Simulation summary

According to r2SCAN, an O atom (bonded to 3 Ga; 2.79 Å from the defect) (the lower in coupling of 2 such) at an O vacancy holding one H (charge +1; as H on metal; the missing O was bonded to 3 Ga; nearest metals Ga at 1.7 Å, Ga at 2.3 Å, Ga at 2.5 Å, Ga at 2.9 Å and Ga at 3.3 Å) in amorphous Ga-Zn-O with Ga:Zn = 5:1 (remark: such values missed their lab check; a learned potential made the glass) has a quadrupole coupling C_Q of ¹⁷O of 5.31 MHz and a field-gradient asymmetry η of 0.19. At the LAK on r2SCAN geometries level, an O atom (bonded to 2 In and 1 Ga; 2.99 Å from the defect) at an O vacancy (charge +2; the missing O was bonded to 3 In and 1 Ga; nearest metals Ga at 2.3 Å, In at 2.3 Å, In at 2.4 Å, In at 2.7 Å and Ga at 2.9 Å) in amorphous In-Ga oxide (In:Ga = 1:2) (remark: such values missed their lab check; a learned potential made the glass) shows a quadrupole coupling C_Q of ¹⁷O of 4.79 MHz. According to r2SCAN with semicore states, an O atom (bonded to 2 In and 1 Ga at 1.81 to 2.11 Å) (the lower in coupling of 2 such) in amorphous 10:1:1 indium-gallium-zinc oxide (undefected host, quenched structure no. 5) (remark: such values missed their lab check; a learned potential made the glass) has a quadrupole coupling C_Q of ¹⁷O of 4.12 MHz. At the HSE06 on r2SCAN geometries level, an O atom (bonded to 1 Ga and 2 Zn; 2.95 Å from the defect) at an O vacancy holding one H (charge +1; as H on metal; the missing O was bonded to 2 Ga and 2 Zn; nearest metals Ga at 1.8 Å, Ga at 1.9 Å, Zn at 2.5 Å, Zn at 2.7 Å and Zn at 3.3 Å) in amorphous In-Ga-Zn oxide (In:Ga:Zn = 1:1:4) (remark: such values missed their lab check; a learned potential made the glass; includes a lasting rearrangement of the glass; the sign means little, as η is near 1) shows a quadrupole coupling C_Q of ¹⁷O of -4.11 MHz. At the HSE06 on r2SCAN geometries level, an O atom (bonded to 3 Ga; to 2 Ga without the defect; 3.55 Å from the defect) at an O vacancy (charge +2; the missing O was bonded to 3 Ga; nearest metals Ga at 1.4 Å, Ga at 2.2 Å, Ga at 2.4 Å, Ga at 3.4 Å and Ga at 3.5 Å) in amorphous In-Ga-O with In:Ga = 1:5 (remark: such values missed their lab check; a learned potential made the glass; the structure isn't a minimum in HSE06; includes a lasting rearrangement of the glass) shows a quadrupole coupling C_Q of ¹⁷O of 5.06 MHz. According to r2SCAN, an O atom (bonded to 3 In; 2.96 Å from the defect) at interstitial H (charge -1; as H on metal; nearest metals In at 1.8 Å, In at 2.1 Å, In at 2.8 Å, In at 3.1 Å and In at 3.2 Å) in amorphous In-Zn-O with In:Zn = 5:1 (remark: such values missed their lab check; a learned potential made the glass; usually not the lowest form at this charge) has a quadrupole coupling C_Q of ¹⁷O of 5.13 MHz and a field-gradient asymmetry η of 0.34. At the HSE06 on r2SCAN geometries level, an O atom (bonded to 2 In and 2 Zn; 3.89 Å from the defect) at interstitial H (charge -1; as a hydroxyl; nearest metals Zn at 2.4 Å, Zn at 2.4 Å, In at 2.6 Å, Zn at 2.7 Å and In at 2.9 Å) in amorphous In-Zn oxide (In:Zn = 1:5) (remark: such values missed their lab check; a learned potential made the glass; it may ionize in a larger cell; metals trap two of the electrons, and in HSE06 such forms are almost never as stable as charge +1) shows a quadrupole coupling C_Q of ¹⁷O of 5.00 MHz. According to HSE06 on r2SCAN geometries, an O atom (bonded to 1 Ga and 3 Zn; to 2 Ga and 2 Zn without the defect; 2.49 Å from the defect) at an O vacancy with one H 3.4 Å away (charge -1; as H on metal; the missing O was bonded to 2 Ga and 2 Zn; the metals nearest to the vacant site are Zn at 1.3 Å, Zn at 1.6 Å, Ga at 2.3 Å, In at 2.8 Å and Ga at 3.2 Å) in a-InGaZnO<sub>4</sub> cooled at a rate of 3 × 10¹² K/s (remark: such values missed their lab check; a learned potential made the glass; it may ionize in a larger cell; metals trap two of the electrons, and in HSE06 such forms are almost never as stable as charge +1) has a quadrupole coupling C_Q of ¹⁷O of 3.51 MHz. At the HSE06 on r2SCAN geometries level, an O atom (bonded to 2 In and 1 Ga; to 3 In and 1 Ga without the defect; 3.41 Å from the defect) at an O vacancy holding one H (charge -1; as H on metal; the missing O was bonded to 4 In; nearest metals In at 2.2 Å, In at 2.3 Å, In at 2.5 Å, In at 2.6 Å and Ga at 3.5 Å) in amorphous 3:1:1 indium-gallium-zinc oxide (remark: such values missed their lab check; a learned potential made the glass; it may ionize in a larger cell; metals trap two of the electrons, and in HSE06 such forms are almost never as stable as charge +1) shows a quadrupole coupling C_Q of ¹⁷O of 3.46 MHz. According to HSE06 on r2SCAN geometries, an O atom (bonded to 2 In, 1 Ga and 1 Zn; 2.71 Å from the defect) at interstitial H (charge -1; as a hydroxyl; nearest metals Ga at 2.4 Å, In at 2.5 Å, Ga at 2.7 Å, Zn at 2.7 Å and In at 2.7 Å) in amorphous 2:1:1 indium-gallium-zinc oxide (remark: such values missed their lab check; a learned potential made the glass; metals trap two of the electrons, and in HSE06 such forms are almost never as stable as charge +1; includes a lasting rearrangement of the glass) has a quadrupole coupling C_Q of ¹⁷O of 1.86 MHz. According to r2SCAN, an O atom (bonded to 4 In; 3.26 Å from the defect) at interstitial H (charge -1; as H on metal; nearest metals In at 1.7 Å, Ga at 2.6 Å, In at 2.8 Å, In at 3.0 Å and In at 3.4 Å) in amorphous In-Ga-O with In:Ga = 2:1 (remark: such values missed their lab check; a learned potential made the glass; usually not the lowest form at this charge; includes a lasting rearrangement of the glass) has a quadrupole coupling C_Q of ¹⁷O of 3.97 MHz and a field-gradient asymmetry η of 0.30. According to r2SCAN with semicore states, an O atom (bonded to 2 In and 2 Zn at 1.96 to 2.47 Å) in amorphous In-Zn oxide (In:Zn = 1:3) (defect-free, quenched sample 7) (remark: such values missed their lab check; a learned potential made the glass; the sign means little, as η is near 1) has a quadrupole coupling C_Q of ¹⁷O of 1.64 MHz. According to r2SCAN, an O atom (of a hydroxyl; neighbours Zn at 2.05 Å (which has 4 O), In at 2.13 Å (6 O), In at 2.26 Å (5 O); H at 0.983 Å; 0.98 Å from the defect) at interstitial H (charge -1; as a hydroxyl; nearest metals In at 2.4 Å, In at 2.5 Å, Zn at 2.6 Å, In at 2.7 Å and In at 2.8 Å) in amorphous In-Zn oxide (In:Zn = 2:1) (remark: such values missed their lab check; a learned potential made the glass; it may ionize in a larger cell; metals trap two of the electrons, and in HSE06 such forms are almost never as stable as charge +1; includes a lasting rearrangement of the glass) has a quadrupole coupling C_Q of ¹⁷O of -4.79 MHz and a field-gradient asymmetry η of 0.18. At the HSE06 on r2SCAN geometries level, an O atom (bonded to 2 In and 2 Ga; to 2 In and 1 Ga without the defect; 3.44 Å from the defect) at an O vacancy with one H 3.3 Å away (charge -1; as H on metal; the missing O was bonded to 1 In and 2 Ga; the metals nearest to the vacant site are In at 1.5 Å, Ga at 1.7 Å, Ga at 2.7 Å, Ga at 3.5 Å and In at 3.7 Å) in amorphous In-Ga-O with In:Ga = 1:1 (remark: such values missed their lab check; a learned potential made the glass; metals trap two of the electrons, and in HSE06 such forms are almost never as stable as charge +1) shows a quadrupole coupling C_Q of ¹⁷O of -2.45 MHz. According to r2SCAN with semicore states, an O atom (bonded to 1 Ga and 2 Zn at 1.83 to 1.91 Å) in amorphous Ga-Zn-O with Ga:Zn = 1:1 (undefected host, quenched structure no. 3) (remark: such values missed their lab check; a learned potential made the glass) has a quadrupole coupling C_Q of ¹⁷O of 6.10 MHz. At the HSE06 on r2SCAN geometries level, an O atom (neighbours Zn at 1.87 Å (which has 4 O), Ga at 1.87 Å (3 O), Zn at 1.91 Å (4 O); 2.42 Å from the defect) at an O vacancy (charge 0; the missing O was bonded to 1 Ga and 3 Zn; nearest metals Ga at 1.5 Å, Zn at 1.6 Å, Zn at 2.7 Å, Zn at 2.8 Å and Zn at 3.1 Å) in amorphous Ga-Zn oxide (Ga:Zn = 1:5) (remark: such values missed their lab check; a learned potential made the glass) shows a quadrupole coupling C_Q of ¹⁷O of 4.54 MHz and a field-gradient asymmetry η of 0.42. According to HSE06 on r2SCAN geometries, an O atom (bonded to 2 In and 1 Zn; to 2 In and 2 Zn without the defect; 1.91 Å from the defect) at an O vacancy (charge +2; the missing O was bonded to 2 In and 1 Ga; nearest metals Ga at 2.3 Å, In at 2.5 Å, In at 2.6 Å, Zn at 2.9 Å and In at 3.1 Å) in amorphous 3:2:1 indium-gallium-zinc oxide (remark: such values missed their lab check; a learned potential made the glass; the sign means little, as η is near 1) has a quadrupole coupling C_Q of ¹⁷O of -5.27 MHz. According to LAK on r2SCAN geometries, an O atom (bonded to 1 In and 2 Zn at 1.97 to 2.11 Å) in amorphous In-Zn oxide (In:Zn = 1:1) (defect-free, quenched sample 7) (remark: such values missed their lab check; a learned potential made the glass; the sign means little, as η is near 1) has a quadrupole coupling C_Q of ¹⁷O of -3.41 MHz. According to HSE06 on r2SCAN geometries, an O atom (bonded to 1 In and 2 Ga; 2.71 Å from the defect) at an O vacancy holding one H (charge +1; as H on metal; the missing O was bonded to 1 In and 2 Ga; nearest metals Ga at 2.1 Å, In at 2.5 Å, Ga at 2.6 Å, Ga at 3.2 Å and Ga at 3.4 Å) in amorphous 1:4:1 indium-gallium-zinc oxide (remark: such values missed their lab check; a learned potential made the glass) has a quadrupole coupling C_Q of ¹⁷O of -4.71 MHz. According to HSE06 on r2SCAN geometries, an O atom (bonded to 1 In, 1 Ga and 1 Zn; 2.61 Å from the defect) at interstitial H (charge -1; as H on metal; nearest metals In at 1.8 Å, Zn at 1.9 Å, Ga at 2.7 Å, Zn at 2.8 Å and In at 3.6 Å) in amorphous 2:1:2 indium-gallium-zinc oxide (remark: such values missed their lab check; a learned potential made the glass; usually not the lowest form at this charge; includes a lasting rearrangement of the glass) has a quadrupole coupling C_Q of ¹⁷O of 6.28 MHz. At the r2SCAN level, an O atom (bonded to 3 In and 1 Zn; 3.33 Å from the defect) at an O vacancy holding one H (charge +1; as H on metal; the missing O was bonded to 1 Ga and 2 Zn; nearest metals Ga at 1.8 Å, Zn at 1.9 Å, Zn at 2.1 Å, Zn at 2.9 Å and Ga at 3.3 Å) in amorphous 2:1:3 indium-gallium-zinc oxide (remark: such values missed their lab check; a learned potential made the glass) shows a quadrupole coupling C_Q of ¹⁷O of 3.38 MHz and a field-gradient asymmetry η of 0.73. At the HSE06 on r2SCAN geometries level, an O atom (bonded to 3 Ga; 3.83 Å from the defect) at an O vacancy holding two H (charge +2; as one H on metal and a hydroxyl; the missing O was bonded to 3 Ga; nearest metals Ga at 1.8 Å, Ga at 1.9 Å, Ga at 2.3 Å, Ga at 3.0 Å and Ga at 3.7 Å) in amorphous Ga<sub>2</sub>O<sub>3</sub> (remark: such values missed their lab check; a learned potential made the glass) shows a quadrupole coupling C_Q of ¹⁷O of 5.89 MHz. At the r2SCAN with semicore states level, an O atom (bonded to 2 Ga and 1 Zn at 1.83 to 2.01 Å) (the higher in coupling of 2 such) in amorphous Ga-Zn-O with Ga:Zn = 2:1 (undefected host, quenched structure no. 8) (remark: such values missed their lab check; a learned potential made the glass) shows a quadrupole coupling C_Q of ¹⁷O of 5.96 MHz. At the LAK on r2SCAN geometries level, an O atom (bonded to 2 Ga and 1 Zn at 1.85 to 1.96 Å) in amorphous Ga-Zn-O with Ga:Zn = 1:2 (undefected host, quenched structure no. 4) (remark: such values missed their lab check; a learned potential made the glass) shows a quadrupole coupling C_Q of ¹⁷O of 3.80 MHz. At the LAK on r2SCAN geometries level, an O atom (bonded to 4 In; 3.85 Å from the defect) at an O vacancy holding one H (charge -1; as H on metal; the missing O was bonded to 2 In and 2 Zn; nearest metals Zn at 1.8 Å, In at 1.9 Å, In at 1.9 Å, Zn at 2.5 Å and Zn at 3.1 Å) in amorphous 5:1:6 indium-gallium-zinc oxide (remark: such values missed their lab check; a learned potential made the glass; the structure isn't a minimum in HSE06; metals trap two of the electrons, and in HSE06 such forms are almost never as stable as charge +1) shows a quadrupole coupling C_Q of ¹⁷O of -1.66 MHz. According to HSE06 on r2SCAN geometries, an O atom (bonded to 1 Ga and 3 Zn; 3.90 Å from the defect) at an O vacancy (charge 0; the missing O was bonded to 2 In, 1 Ga and 1 Zn; nearest metals In at 1.7 Å, In at 1.9 Å, Zn at 2.6 Å, Ga at 3.2 Å and Ga at 3.3 Å) in amorphous 5:1:3 indium-gallium-zinc oxide (remark: such values missed their lab check; a learned potential made the glass) has a quadrupole coupling C_Q of ¹⁷O of 3.38 MHz. At the HSE06 on r2SCAN geometries level, an O atom (bonded to 1 In, 1 Ga and 1 Zn; 3.17 Å from the defect) at an O vacancy (charge +2; the missing O was bonded to 1 In, 1 Ga and 1 Zn; nearest metals In at 2.3 Å, Zn at 2.7 Å, Zn at 2.7 Å, Ga at 3.2 Å and Ga at 3.4 Å) in amorphous In-Ga-Zn oxide (In:Ga:Zn = 4:2:3) (remark: such values missed their lab check; a learned potential made the glass; includes a lasting rearrangement of the glass) shows a quadrupole coupling C_Q of ¹⁷O of 4.68 MHz. At the LAK on r2SCAN geometries level, an O atom (bonded to 3 In and 1 Ga; 3.14 Å from the defect) at interstitial H (charge -1; as a hydroxyl; nearest metals Ga at 2.4 Å, Zn at 2.6 Å, In at 2.8 Å, Ga at 3.0 Å and Ga at 3.1 Å) in amorphous 2:3:1 indium-gallium-zinc oxide (remark: such values missed their lab check; a learned potential made the glass; metals trap two of the electrons, and in HSE06 such forms are almost never as stable as charge +1; includes a lasting rearrangement of the glass) shows a quadrupole coupling C_Q of ¹⁷O of 1.42 MHz. At the LAK on r2SCAN geometries level, an O atom (bonded to 3 In at 2.03 to 2.13 Å) (the higher in coupling of 2 such) in amorphous In-Ga-Zn oxide (In:Ga:Zn = 4:1:1) (defect-free, quenched sample 7) (remark: such values missed their lab check; a learned potential made the glass) shows a quadrupole coupling C_Q of ¹⁷O of 5.33 MHz. According to LAK on r2SCAN geometries, an O atom (bonded to 2 Ga and 1 Zn; 3.50 Å from the defect) at interstitial H (charge -1; as H on metal; nearest metals In at 1.8 Å, In at 2.3 Å, Ga at 2.4 Å, Ga at 2.7 Å and Ga at 3.1 Å) in amorphous 1:3:2 indium-gallium-zinc oxide (remark: such values missed their lab check; a learned potential made the glass; usually not the lowest form at this charge; includes a lasting rearrangement of the glass) has a quadrupole coupling C_Q of ¹⁷O of 4.61 MHz. At the LAK on r2SCAN geometries level, an O atom (bonded to 2 In and 1 Zn; to 2 In and 2 Zn without the defect; 1.82 Å from the defect) at interstitial H (charge +1; as a hydroxyl; nearest metals Zn at 2.3 Å, In at 2.5 Å, In at 2.6 Å, In at 2.8 Å and In at 2.9 Å) in amorphous In-Zn-O with In:Zn = 1:2 (remark: such values missed their lab check; a learned potential made the glass) shows a quadrupole coupling C_Q of ¹⁷O of 3.86 MHz. At the LAK on r2SCAN geometries level, an O atom (bonded to 3 In at 2.04 to 2.11 Å) (the lower in coupling of 2 such) in amorphous In<sub>2</sub>O<sub>3</sub> (undefected host, quenched structure no. 5) (remark: such values missed their lab check; a learned potential made the glass) shows a quadrupole coupling C_Q of ¹⁷O of 4.46 MHz.